DFT results

Task: estimate the PET-OMAD-S (machine-learned potential) result for a (100)-oriented Zr₈Au surface in I4/mmm (film thickness 19.1 Å).
Answer: surface energy 1.83 J/m²

Q: What does r2SCAN meta-GGA give for CaAuZn₂Ga in Fmm2?
A: The density of states within about 0.4 eV of the Fermi level is 0.422 states/eV per atom, the shear modulus (Hill average) is 19.86 GPa, the Young's modulus (Hill average) is 54.64 GPa, the Poisson's ratio (Hill average) is 0.376, the longitudinal speed of sound in a polycrystal is 3.655 km/s and the transverse speed of sound in a polycrystal is 1.630 km/s.

Task: estimate the PET-MAD-S 1.6 (machine-learned potential) result for a (11-20)-oriented SrMgSe₂ surface in R-3m (film thickness 10.3 Å).
Answer: surface energy 0.75 J/m²

Task: estimate the DFT (PBEsol) result for Ce substituting for Sr in tetragonal SrTiO3 in I4/mcm (1 in 8).
Answer: lattice constant a 5.477 Å, lattice constant c 7.823 Å, mean distance from the doped site to its 12 nearest neighbours 2.691 Å and change in volume per atom -0.194 %

Task: estimate the rMS-RPBEl result for a tin-on-aluminum substitution in tetragonal Pt₃Al in P4/mbm (1 of 8 replaced).
Answer: density of states within about 0.4 eV of the Fermi level 0.492 states/eV per atom

Q: What does HISS give for a (100)-oriented Ir₈Rh surface in I4/mmm (film thickness 4.1 Å)?
A: The calculated band gap is 0.00 eV.

Task: estimate the HSE06 hybrid DFT result for a bromine-on-tellurium substitution (site 1 of 4) in TaMoSe₂Te₂ in P3m1 (1 of 12 replaced) (remark: doubtful).
Answer: net spin moment of the cell 5.246 μB and largest spin moment on one atom 0.523 μB

Task: estimate the r2SCAN meta-GGA result for a germanium-on-indium substitution (site 2 of 2) in In₄GaAlN₆ in R3 (1 of 8 replaced).
Answer: substitution energy 1.07 eV